First-principles data

DFT-r2SCAN predicts that rhombohedral YPd4CuAl2 (space group R-3m) has a formation energy of -0.74 eV per atom.
r2SCAN+rVV10 gives FrLiMgTe2 (space group I-4m2) a hole mass (in the ab plane) of 2.4 m_e and a hole mass (along c) of 1.5 m_e.
DFT-r2SCAN predicts that tetragonal Sr2Au4GaSn3 (space group P-4m2) has an interband ε2 (0.5 eV) of 47, an interband ε2 (0.75 eV) of 34, an interband ε2 (1 eV) of 23, an interband ε2 (1.25 eV) of 19, an interband ε2 (1.5 eV) of 21 and an interband ε2 (2 eV) of 15.
r2SCAN+rVV10 shifted to the HSE06 gap predicts that triclinic CsPa2Br8 (space group P-1) has a refractive index at 589 nm (at 34° from b) of 1.88, a refractive index at 589 nm (at 5° from c) of 1.92 and a refractive index at 589 nm (at 49° from a) of 2.25.
r2SCAN+U predicts that rhombohedral CoRuF6 (space group R-3) has a mean electron effective mass of 21.00 electron masses.
r2SCAN+rVV10 predicts that C2H5LiO2 (space group Pbca) has a bulk modulus of 20 GPa.
DFT-r2SCAN gives monoclinic La4Mg3Ni2 (space group P2/m) a formation energy of -0.20 eV per atom.
r2SCAN+rVV10 gives Li3NpCl8 (space group R-3m) a formation energy of -1.92 eV per atom.